{"formula": "Ca2CuGa3", "sg": "Pmm2", "xc": "r2SCAN meta-GGA", "real permittivity ε′ at 633 nm": -5.9, "Im(ε) at 633 nm": 22}
{"formula": "HfTiFeCo", "sg": "F-43m", "xc": "r2SCAN meta-GGA", "real permittivity ε′ at 633 nm": 8.2, "Im(ε) at 633 nm": 24}
{"formula": "ordered Sr0.5Ca0.5Ag", "sg": "Pmma", "xc": "r2SCAN meta-GGA", "real permittivity ε′ at 633 nm": -9.2, "Im(ε) at 633 nm": 10}
{"formula": "Sc2TaN3", "sg": "Pnma", "xc": "r2SCAN meta-GGA", "real permittivity ε′ at 633 nm": -8.6, "Im(ε) at 633 nm": 2.7}
{"formula": "MgSi2", "sg": "R-3m", "xc": "r2SCAN meta-GGA", "real permittivity ε′ at 633 nm": 12, "Im(ε) at 633 nm": 6.6}
{"formula": "Rh2Ga", "sg": "P63/mmc", "xc": "r2SCAN meta-GGA", "real permittivity ε′ at 633 nm": -1.5, "Im(ε) at 633 nm": 30}
{"formula": "LaNi2Si2N", "sg": "I4/mmm", "xc": "r2SCAN meta-GGA", "real permittivity ε′ at 633 nm": 1.8, "Im(ε) at 633 nm": 7.8}
{"formula": "Ca2HfPt4Ga3", "sg": "P-4m2", "xc": "r2SCAN meta-GGA", "real permittivity ε′ at 633 nm": -7.4, "Im(ε) at 633 nm": 16}
{"formula": "TaW4Mo3", "sg": "Pmmm", "xc": "r2SCAN meta-GGA", "real permittivity ε′ at 633 nm": -0.40, "Im(ε) at 633 nm": 27}
{"formula": "Ca2YMgSe4", "sg": "P2/m", "xc": "r2SCAN meta-GGA", "real permittivity ε′ at 633 nm": 2.9, "Im(ε) at 633 nm": 0.85}
{"formula": "Y8P3SeS4", "sg": "R-3m", "xc": "r2SCAN meta-GGA", "real permittivity ε′ at 633 nm": -1.3, "Im(ε) at 633 nm": 1.2}
{"formula": "BaCuMgTe3", "sg": "Cmcm", "xc": "r2SCAN+rVV10", "real permittivity ε′ at 633 nm": 4.5, "Im(ε) at 633 nm": 0.75}
{"formula": "Ca3Au2Ge4", "sg": "C2/m", "xc": "r2SCAN meta-GGA", "real permittivity ε′ at 633 nm": 3.6, "Im(ε) at 633 nm": 16}
{"formula": "La2YPt3Ge4", "sg": "P-4m2", "xc": "r2SCAN meta-GGA", "real permittivity ε′ at 633 nm": 0.63, "Im(ε) at 633 nm": 17}
{"formula": "NbV2W3Mo6", "sg": "Cmmm", "xc": "r2SCAN meta-GGA", "real permittivity ε′ at 633 nm": -2.3, "Im(ε) at 633 nm": 27}
{"formula": "LiAcPd2Ge2", "sg": "P-3m1", "xc": "r2SCAN meta-GGA", "real permittivity ε′ at 633 nm": -3.1, "Im(ε) at 633 nm": 14}
{"formula": "TiTaMn4", "sg": "F-43m", "xc": "r2SCAN meta-GGA", "real permittivity ε′ at 633 nm": 4.0, "Im(ε) at 633 nm": 31}
{"formula": "Ca2Zn12Al5", "sg": "R-3m", "xc": "r2SCAN meta-GGA", "real permittivity ε′ at 633 nm": -21, "Im(ε) at 633 nm": 42}
{"formula": "SrPdGa4", "sg": "Pmma", "xc": "r2SCAN meta-GGA", "real permittivity ε′ at 633 nm": -6.7, "Im(ε) at 633 nm": 28}
{"formula": "Ca4PdZn3", "sg": "Pmm2", "xc": "r2SCAN meta-GGA", "real permittivity ε′ at 633 nm": -9.5, "Im(ε) at 633 nm": 9.0}
{"formula": "ZrNi4Ga2Al", "sg": "R-3m", "xc": "r2SCAN meta-GGA", "real permittivity ε′ at 633 nm": -2.3, "Im(ε) at 633 nm": 15}
{"formula": "Sc4Ru3Ag", "sg": "R-3m", "xc": "r2SCAN meta-GGA", "real permittivity ε′ at 633 nm": -0.53, "Im(ε) at 633 nm": 13}
{"formula": "Y5GeAs4", "sg": "I4/m", "xc": "r2SCAN meta-GGA", "real permittivity ε′ at 633 nm": 3.9, "Im(ε) at 633 nm": 8.0}
{"formula": "MgZrIn6", "sg": "P4/mmm", "xc": "r2SCAN meta-GGA", "real permittivity ε′ at 633 nm": -18, "Im(ε) at 633 nm": 29}